Relaxed structures from a DFT study of N on S's site next to Re on Mo's site in MoS2 (P63/mmc); 2H polytype, at the measured lattice

They can include metastable forms, forms that only their symmetry keeps from distorting, and reference structures, such as a clean host or a free molecule. Many lattices were held, and may come from another functional. Learned potentials proposed many of the starting structures, and made any amorphous part.

A supercell with the defect (23 Mo, 1 N, 1 Re and 47 S atoms), relaxed in r2SCAN:
72
Lattice="0 10.9777 0 9.507 -5.4889 0 -3.169 0 -12.324" pbc="T T T"
S 6.272 -1.826 -10.799
S 1.609 0.831 -10.786
S -1.597 0.91 -10.813
S 4.733 0.862 -10.803
S -0.004 3.643 -10.816
S 3.166 3.642 -10.811
S 6.338 3.654 -10.816
S -1.579 6.398 -10.811
S 1.612 6.432 -10.805
S 4.709 6.444 -10.8
S 0.074 9.154 -10.787
N 3.15 -1.828 -10.271
Mo 6.32 -3.659 -9.256
Mo -0.007 1.806 -9.259
Mo 3.169 1.812 -9.252
Mo 6.34 1.817 -9.26
Mo -1.593 4.57 -9.26
Mo 1.586 4.562 -9.26
Mo 4.742 4.569 -9.26
Mo 0.009 7.312 -9.254
Mo -1.58 10.063 -9.26
Re 1.666 -0.974 -9.209
Mo 4.655 -0.965 -9.217
Mo 3.154 7.416 -9.217
S 6.321 -1.827 -7.703
S -1.598 0.91 -7.704
S 1.58 0.88 -7.708
S 4.756 0.902 -7.699
S -0.004 3.644 -7.711
S 3.166 3.648 -7.705
S 6.338 3.654 -7.711
S -1.581 6.397 -7.706
S 1.589 6.394 -7.7
S 4.733 6.405 -7.704
S 0.017 9.153 -7.708
S 3.152 -1.829 -7.543
S 6.34 -3.652 -4.629
S 1.584 -0.905 -4.621
S 4.757 -0.905 -4.626
S 7.926 -0.906 -4.629
S 0.003 1.838 -4.626
S 3.171 1.838 -4.625
S 6.34 1.837 -4.627
S 1.587 4.583 -4.626
S 4.756 4.583 -4.626
S 7.925 4.582 -4.626
S 0.003 7.328 -4.625
S 3.172 7.325 -4.623
Mo 7.924 -4.565 -3.073
Mo 3.174 -1.82 -3.072
Mo 6.342 -1.822 -3.077
Mo 1.587 0.925 -3.07
Mo 4.757 0.922 -3.072
Mo 7.925 0.921 -3.073
Mo 0.001 3.668 -3.073
Mo 3.172 3.668 -3.072
Mo 6.341 3.667 -3.074
Mo 1.588 6.412 -3.071
Mo 4.758 6.413 -3.071
Mo 0.002 9.156 -3.07
S 6.341 -3.646 -1.518
S 1.588 -0.907 -1.517
S 4.762 -0.91 -1.519
S 7.92 -0.909 -1.519
S -0.001 1.839 -1.518
S 3.173 1.838 -1.518
S 6.34 1.836 -1.519
S 1.586 4.582 -1.519
S 4.757 4.582 -1.52
S 7.923 4.583 -1.519
S 0.001 7.325 -1.518
S 3.173 7.328 -1.518

A supercell with the defect (23 Mo, 1 N, 1 Re and 47 S atoms), relaxed in HSE06:
72
Lattice="0 10.9777 0 9.507 -5.4889 0 -3.169 0 -12.324" pbc="T T T"
S 6.272 -1.825 -10.784
S 1.609 0.833 -10.77
S -1.596 0.91 -10.797
S 4.732 0.863 -10.787
S -0.003 3.644 -10.798
S 3.166 3.643 -10.796
S 6.338 3.655 -10.798
S -1.58 6.399 -10.795
S 1.612 6.433 -10.789
S 4.71 6.445 -10.785
S 0.074 9.155 -10.77
N 3.151 -1.828 -10.261
Mo 6.321 -3.659 -9.257
Mo -0.007 1.806 -9.259
Mo 3.168 1.814 -9.253
Mo 6.341 1.817 -9.26
Mo -1.594 4.573 -9.26
Mo 1.588 4.563 -9.26
Mo 4.74 4.57 -9.26
Mo 0.008 7.314 -9.255
Mo -1.579 10.064 -9.259
Re 1.667 -0.973 -9.208
Mo 4.651 -0.966 -9.219
Mo 3.154 7.422 -9.219
S 6.318 -1.826 -7.721
S -1.598 0.911 -7.72
S 1.582 0.881 -7.724
S 4.755 0.9 -7.717
S -0.004 3.645 -7.728
S 3.166 3.65 -7.721
S 6.337 3.655 -7.728
S -1.582 6.397 -7.722
S 1.59 6.398 -7.717
S 4.732 6.408 -7.721
S 0.018 9.152 -7.724
S 3.152 -1.828 -7.56
S 6.341 -3.653 -4.612
S 1.585 -0.906 -4.605
S 4.757 -0.906 -4.61
S 7.926 -0.907 -4.612
S 0.003 1.837 -4.609
S 3.171 1.837 -4.608
S 6.34 1.836 -4.61
S 1.587 4.582 -4.609
S 4.756 4.582 -4.609
S 7.925 4.581 -4.609
S 0.003 7.326 -4.608
S 3.172 7.325 -4.607
Mo 7.924 -4.566 -3.072
Mo 3.174 -1.822 -3.072
Mo 6.342 -1.823 -3.076
Mo 1.587 0.923 -3.069
Mo 4.757 0.921 -3.072
Mo 7.925 0.92 -3.072
Mo 0.002 3.667 -3.072
Mo 3.172 3.667 -3.072
Mo 6.341 3.666 -3.073
Mo 1.588 6.411 -3.071
Mo 4.758 6.412 -3.071
Mo 0.002 9.155 -3.07
S 6.341 -3.647 -1.534
S 1.588 -0.908 -1.534
S 4.761 -0.91 -1.535
S 7.921 -0.91 -1.534
S 0 1.838 -1.534
S 3.173 1.837 -1.534
S 6.341 1.835 -1.535
S 1.586 4.581 -1.535
S 4.757 4.581 -1.535
S 7.923 4.582 -1.535
S 0.001 7.324 -1.534
S 3.174 7.327 -1.534

A supercell with the defect (23 Mo, 1 N, 1 Re and 47 S atoms), relaxed in PBEsol:
72
Lattice="0 10.9777 0 9.507 -5.4889 0 -3.169 0 -12.324" pbc="T T T"
S 6.273 -1.827 -10.793
S 1.605 0.83 -10.78
S -1.6 0.907 -10.808
S 4.735 0.861 -10.797
S -0.005 3.639 -10.811
S 3.165 3.638 -10.806
S 6.336 3.651 -10.811
S -1.58 6.394 -10.806
S 1.61 6.423 -10.799
S 4.708 6.437 -10.794
S 0.069 9.152 -10.781
N 3.148 -1.831 -10.261
Mo 6.318 -3.663 -9.254
Mo -0.011 1.803 -9.258
Mo 6.34 1.815 -9.258
Mo -1.593 4.566 -9.259
Mo 1.584 4.557 -9.257
Mo 4.741 4.566 -9.257
Mo 0.009 7.308 -9.252
Mo -1.584 10.06 -9.258
Re 1.667 -0.979 -9.211
Mo 4.655 -0.966 -9.215
Mo 3.168 1.808 -9.25
Mo 3.151 7.411 -9.215
S 6.32 -1.83 -7.705
S -1.601 0.908 -7.706
S 1.578 0.874 -7.711
S 4.757 0.898 -7.7
S -0.006 3.64 -7.712
S 3.165 3.644 -7.706
S 6.337 3.651 -7.712
S -1.581 6.394 -7.708
S 1.588 6.389 -7.701
S 4.731 6.401 -7.705
S 0.017 9.15 -7.711
S 3.152 -1.834 -7.542
S 6.342 -3.649 -4.628
S 1.585 -0.901 -4.621
S 4.757 -0.901 -4.627
S 7.928 -0.902 -4.628
S 0.004 1.842 -4.624
S 3.171 1.842 -4.623
S 6.342 1.842 -4.625
S 1.588 4.587 -4.623
S 4.757 4.586 -4.624
S 7.926 4.585 -4.624
S 0.004 7.332 -4.624
S 3.173 7.329 -4.623
Mo 7.926 -4.562 -3.075
Mo 3.175 -1.817 -3.075
Mo 6.343 -1.818 -3.08
Mo 1.588 0.928 -3.071
Mo 4.758 0.926 -3.075
Mo 7.927 0.925 -3.075
Mo 0.003 3.672 -3.075
Mo 3.173 3.672 -3.074
Mo 6.342 3.67 -3.075
Mo 1.59 6.416 -3.072
Mo 4.759 6.416 -3.074
Mo 0.004 9.16 -3.071
S 6.342 -3.643 -1.525
S 1.59 -0.904 -1.523
S 4.762 -0.906 -1.526
S 7.923 -0.905 -1.526
S 0 1.843 -1.523
S 3.174 1.841 -1.523
S 6.342 1.839 -1.524
S 1.587 4.586 -1.523
S 4.758 4.586 -1.524
S 7.924 4.587 -1.523
S 0.003 7.329 -1.523
S 3.175 7.332 -1.523

A supercell with the defect (23 Mo, 1 N, 1 Re and 47 S atoms), relaxed in RPBE:
72
Lattice="0 10.9777 0 9.507 -5.4889 0 -3.169 0 -12.324" pbc="T T T"
S 6.274 -1.827 -10.813
S 1.607 0.833 -10.8
S -1.597 0.908 -10.826
S 4.735 0.863 -10.816
S -0.004 3.641 -10.829
S 3.166 3.641 -10.824
S 6.338 3.653 -10.829
S -1.58 6.396 -10.824
S 1.611 6.427 -10.818
S 4.71 6.441 -10.814
S 0.07 9.153 -10.801
N 3.149 -1.829 -10.291
Mo 6.321 -3.661 -9.257
Mo -0.008 1.806 -9.26
Mo 3.17 1.811 -9.253
Mo 6.34 1.817 -9.261
Mo -1.593 4.567 -9.261
Mo 1.585 4.56 -9.26
Mo 4.742 4.569 -9.26
Mo 0.009 7.31 -9.255
Mo -1.582 10.061 -9.26
Re 1.665 -0.975 -9.215
Mo 4.659 -0.963 -9.219
Mo 3.153 7.41 -9.22
S 6.321 -1.829 -7.691
S -1.599 0.909 -7.692
S 1.58 0.878 -7.697
S 4.757 0.901 -7.687
S -0.005 3.642 -7.698
S 3.166 3.647 -7.693
S 6.338 3.653 -7.698
S -1.581 6.395 -7.694
S 1.588 6.392 -7.688
S 4.733 6.403 -7.692
S 0.017 9.151 -7.698
S 3.153 -1.831 -7.538
S 6.34 -3.65 -4.64
S 1.585 -0.903 -4.633
S 4.757 -0.904 -4.637
S 7.926 -0.905 -4.64
S 0.002 1.84 -4.637
S 3.171 1.839 -4.637
S 6.34 1.838 -4.638
S 1.587 4.585 -4.637
S 4.756 4.585 -4.638
S 7.925 4.584 -4.637
S 0.002 7.329 -4.637
S 3.173 7.327 -4.635
Mo 7.924 -4.563 -3.071
Mo 3.174 -1.819 -3.07
Mo 6.342 -1.82 -3.075
Mo 1.587 0.926 -3.069
Mo 4.757 0.924 -3.071
Mo 7.925 0.923 -3.071
Mo 0.001 3.67 -3.071
Mo 3.172 3.67 -3.072
Mo 6.341 3.668 -3.073
Mo 1.588 6.414 -3.07
Mo 4.759 6.415 -3.07
Mo 0.002 9.158 -3.069
S 6.341 -3.644 -1.503
S 1.588 -0.906 -1.504
S 4.762 -0.908 -1.503
S 7.92 -0.908 -1.503
S -0.001 1.841 -1.504
S 3.173 1.839 -1.505
S 6.341 1.838 -1.505
S 1.586 4.583 -1.505
S 4.757 4.583 -1.506
S 7.923 4.584 -1.505
S 0.001 7.326 -1.505
S 3.174 7.329 -1.504
